According to HSE06 on r2SCAN geometries, a Ga atom (bonded to 4 O; 3.25 Å from the defect) at an O vacancy holding one H (charge +1; as H on metal; the missing O was bonded to 1 In and 2 Ga; nearest metals Ga at 1.5 Å, Ga at 2.0 Å, In at 2.5 Å, In at 3.2 Å and Ga at 3.6 Å) in InGaZnO4 quenched into the amorphous state at 3 K ps⁻¹ (remark: such values missed their lab check; a learned potential made the glass; includes a lasting rearrangement of the glass; the sign means little, as η is near 1) has a gallium-71 quadrupolar coupling C_Q of 22.3 MHz.